1. InSbTeZn [R-3m]: r2SCAN+rVV10 magnetic moment 0.0 μB/atom
2. CaSe2Ti [Pmmn]: DFT-r2SCAN (remark: the magnetic order is undecided) largest atomic moment 1.20 μB, magnetisation 0.00 T, size of the spin polarisation at Fermi level 0.00 %, lead of parallel spins over the best other order -63 meV per magnetic atom
3. HfSnWSe6 [P-1]: r2SCAN+rVV10 volume 25 Å³/atom
4. Rh2SbTe6 [Pmn21]: r2SCAN+rVV10 calculated band gap 0.0 eV
5. C2FeSc [P4/nmm]: DFT-r2SCAN formation energy -0.3 eV/atom
6. AgNaSc2Se4 [R-3m]: DFT-r2SCAN formation energy -1.5 eV/atom
7. Cu2Ga2O5 [P-1]: DFT-r2SCAN formation energy -1.5 eV/atom
8. Fe2O7Si2 [Aea2]: r2SCAN+U volume 15 Å³/atom
9. NbV7O8 [C2/m]: r2SCAN+U density 5.89 g/cm³, energy above competing phases 147 meV/atom
10. AlSe3Ti [Pnma]: r2SCAN+rVV10 largest atomic moment 0.64 μB, magnetisation 0.00 T, size of the spin polarisation at Fermi level 0.00 %, lead of parallel spins over the best other order -10 meV per magnetic atom
11. CaPtTl2 [Cmcm]: the RPA on formation and cohesion (on r2SCAN's orbitals) formation energy by the RPA -0.45 eV per atom, cohesive energy by the RPA 3.34 eV per atom
12. NaGaCr4S8 [F-43m]: DFT-r2SCAN magnetic moment 0.0 μB/atom
13. MnCrO3 [Cc]: r2SCAN+U volume 10 Å³/atom
14. O6SnTc2 [P42/mnm]: DFT-HSE06 formation energy -1.6 eV/atom
15. Na2ZrI6 [P-31m]: r2SCAN+rVV10 volume 37 Å³/atom
16. Fe3RuY2(01-15) [R-3m]: DFT-PBEsol surface energy 2.0 J/m2